Simulation summary

With PBEsol ΔSCF on r2SCAN+rVV10 geometries, we obtain for a surface Co atom (bonded to 9 Co, and to C of the adsorbate; 0.2 Å above the adsorbate-free surface's top heavy atom; one of 2 alike) beside intact adsorbed Mo(CO)6 on bare Co(0001) (coverage 1.19 per nm²) (remark: its lab check passed, but had no case like this; at best metastable, as a reacted form is lower; about the mean of a spin-split line) a cobalt 2p3/2 core-electron binding energy shift (ΔCEBE) from the same level in the substrate of -0.12 eV.
Calculations on a surface Co atom (bonded to 7 Si, and to Si of the adsorbate; 0.6 Å below the adsorbate-free surface's top heavy atom) beside intact adsorbed SiH2 on bare CoSi2(111), ending in a Si-Co-Si trilayer (coverage 0.91 per nm²) with r2SCAN ΔSCF on r2SCAN+rVV10 geometries (remark: its lab check passed, but had no case like this) yield a cobalt 2p3/2 core-electron binding energy shift (ΔCEBE) from the same level in the substrate of -0.11 eV, an initial-state contribution to the Co 2p3/2 core-level shift relative to the substrate peak of 0.00 eV and a Co 2p3/2 core-level shift from the substrate line (final-state part only) of -0.11 eV.